Formula  Symmetry  System  Theory  Cost of the cheapest exchange of two atoms by a learned potential, in cells that it relaxed and DFT didn't [eV]  Height of the lowest other order in the smallest cells, or in any if it lies clearly below the crystal, by a learned potential, in cells that it relaxed and DFT didn't [meV per atom]
V33Cr3B16As6  I4  pair: Cr V  a learned potential  -0.02  1